1. Ni2La [P6/mmm]: DFT (r2SCAN) smallest nickel–nickel separation d_min 2.33 Å, nearest-neighbour bond length d(La–Ni) 3.09 Å
2. CuSrGe2 [Cmcm]: DFT (r2SCAN) nearest-neighbour bond length d(Cu–Ge) 2.44 Å, nearest-neighbour bond length d(Sr–Ge) 3.27 Å
3. InRu4Ti3 [R-3m]: DFT (r2SCAN) nearest-neighbour bond length d(Ti–Ru) 2.55 Å, nearest-neighbour bond length d(Ru–In) 2.73 Å
4. NaErWMoO8 [I-4]: DFT (r2SCAN) nearest-neighbour bond length d(Mo–O) 1.78 Å, nearest-neighbour bond length d(W–O) 1.79 Å, nearest-neighbour bond length d(Er–O) 2.34 Å, nearest-neighbour bond length d(Na–O) 2.45 Å
5. Sn2In2Mg3 [C2/m]: DFT (r2SCAN) nearest-neighbour bond length d(Mg–Sn) 2.95 Å, nearest-neighbour bond length d(Mg–In) 2.98 Å
6. CoMg4Y9 [P63/mmc]: DFT (r2SCAN) nearest-neighbour bond length d(Y–Co) 2.73 Å, smallest magnesium–magnesium separation d_min 3.02 Å, nearest-neighbour bond length d(Y–Mg) 3.30 Å
7. Rb2Mg3F8 [C2/m]: DFT (r2SCAN) nearest-neighbour bond length d(Mg–F) 1.97 Å, nearest-neighbour bond length d(Rb–F) 2.68 Å
8. CuNi3 [P4/mmm]: DFT (r2SCAN) smallest nickel–nickel separation d_min 2.44 Å, smallest copper–copper separation d_min 2.47 Å
9. Pb3Mg5Rb2 [I4/mmm]: DFT (r2SCAN) nearest-neighbour bond length d(Mg–Pb) 2.95 Å, smallest magnesium–magnesium separation d_min 3.13 Å, nearest-neighbour bond length d(Rb–Pb) 3.87 Å
10. Ho3Os4Ge13 [Pm-3n]: DFT (r2SCAN) nearest-neighbour bond length d(Os–Ge) 2.48 Å, smallest germanium–germanium separation d_min 2.59 Å, nearest-neighbour bond length d(Ho–Ge) 3.18 Å
11. SnPt2Sc2 [P4/mbm]: DFT (r2SCAN) nearest-neighbour bond length d(Sc–Pt) 2.74 Å, nearest-neighbour bond length d(Pt–Sn) 2.96 Å
12. ZrMgP [P4/nmm]: DFT (r2SCAN) nearest-neighbour bond length d(Mg–P) 2.56 Å, nearest-neighbour bond length d(Zr–P) 2.78 Å
13. C22H16N2O2 [P-1]: r2SCAN+rVV10 nearest-neighbour bond length d(H–N) 1.02 Å, nearest-neighbour bond length d(C–H) 1.08 Å, nearest-neighbour bond length d(C–O) 1.25 Å, nearest-neighbour bond length d(C–N) 1.36 Å, smallest carbon–carbon separation d_min 1.37 Å
14. IrTl2Br2Cl4 [C2/m]: r2SCAN+rVV10 nearest-neighbour bond length d(Ir–Cl) 2.32 Å, nearest-neighbour bond length d(Ir–Br) 2.46 Å, nearest-neighbour bond length d(Tl–Cl) 3.35 Å
15. Ga4In3Mg2 [C2/c]: DFT (r2SCAN) smallest gallium–gallium separation d_min 2.65 Å, nearest-neighbour bond length d(In–Ga) 2.83 Å, nearest-neighbour bond length d(Mg–Ga) 2.92 Å
16. Zr2TiPd4As4 [Pm]: DFT (r2SCAN) nearest-neighbour bond length d(Pd–As) 2.49 Å, nearest-neighbour bond length d(Ti–As) 2.54 Å, nearest-neighbour bond length d(Zr–As) 2.75 Å
17. RhNaKO3 [C2/m]: DFT (r2SCAN) nearest-neighbour bond length d(Rh–O) 2.02 Å, nearest-neighbour bond length d(Na–O) 2.28 Å, nearest-neighbour bond length d(K–O) 2.52 Å
18. SrAlBi [Pnma]: r2SCAN+rVV10 smallest aluminum–aluminum separation d_min 2.72 Å, nearest-neighbour bond length d(Al–Bi) 2.86 Å, nearest-neighbour bond length d(Sr–Bi) 3.31 Å
19. AgCa2GeSi2 [Fmmm]: DFT (r2SCAN) smallest silicon–silicon separation d_min 2.31 Å, nearest-neighbour bond length d(Ge–Si) 2.39 Å, nearest-neighbour bond length d(Ag–Si) 2.44 Å, nearest-neighbour bond length d(Ca–Ge) 3.17 Å, nearest-neighbour bond length d(Ca–Ag) 3.22 Å
20. Cu2EuBaP2 [P-3m1]: DFT (r2SCAN) nearest-neighbour bond length d(Cu–P) 2.37 Å, nearest-neighbour bond length d(Eu–P) 3.10 Å, nearest-neighbour bond length d(Ba–Cu) 3.35 Å
21. Rh3La6C [P21/c]: DFT (r2SCAN) nearest-neighbour bond length d(La–C) 2.59 Å, nearest-neighbour bond length d(La–Rh) 2.78 Å
22. LiYOSe [P4/nmm]: DFT (r2SCAN) nearest-neighbour bond length d(Y–O) 2.24 Å, nearest-neighbour bond length d(Li–Se) 2.52 Å
23. AlFeCuO4 [P4122]: r2SCAN+U nearest-neighbour bond length d(Al–O) 1.90 Å, nearest-neighbour bond length d(Cu–O) 1.94 Å, nearest-neighbour bond length d(Fe–O) 2.01 Å
24. GaNi2Sc2 [C2/c]: DFT (r2SCAN) smallest nickel–nickel separation d_min 2.33 Å, nearest-neighbour bond length d(Ni–Ga) 2.43 Å, nearest-neighbour bond length d(Sc–Ni) 2.64 Å
25. AlFeTa [Amm2]: DFT (r2SCAN) smallest iron–iron separation d_min 2.37 Å, smallest aluminum–aluminum separation d_min 2.41 Å, nearest-neighbour bond length d(Fe–Al) 2.42 Å, nearest-neighbour bond length d(Ta–Al) 2.83 Å, nearest-neighbour bond length d(Ta–Fe) 2.85 Å
26. Ag4RuY5 [P4/mmm]: DFT (r2SCAN) nearest-neighbour bond length d(Y–Ru) 2.99 Å, nearest-neighbour bond length d(Y–Ag) 3.11 Å
27. Al2AuMn [P4/mmm]: DFT (r2SCAN) nearest-neighbour bond length d(Au–Al) 2.73 Å, nearest-neighbour bond length d(Mn–Al) 2.73 Å
28. FeAg3F8 [P1]: r2SCAN+U nearest-neighbour bond length d(Fe–F) 1.89 Å, nearest-neighbour bond length d(Ag–F) 2.11 Å
29. Al2Na2SiS6 [Cc]: DFT (r2SCAN) nearest-neighbour bond length d(Si–S) 2.10 Å, nearest-neighbour bond length d(Al–S) 2.25 Å, nearest-neighbour bond length d(Na–S) 2.77 Å
30. ZrSeSI2 [P-1]: r2SCAN+rVV10 nearest-neighbour bond length d(Se–S) 2.20 Å, nearest-neighbour bond length d(Zr–S) 2.58 Å, nearest-neighbour bond length d(Zr–I) 2.94 Å
31. Sc2GaVO6 [R3]: r2SCAN+U nearest-neighbour bond length d(Ga–O) 1.94 Å, nearest-neighbour bond length d(V–O) 1.98 Å, nearest-neighbour bond length d(Sc–O) 2.05 Å
32. ZrSc2O [Cmmm]: DFT (r2SCAN) nearest-neighbour bond length d(Sc–O) 2.15 Å, nearest-neighbour bond length d(Zr–O) 2.54 Å, smallest zirconium–zirconium separation d_min 3.15 Å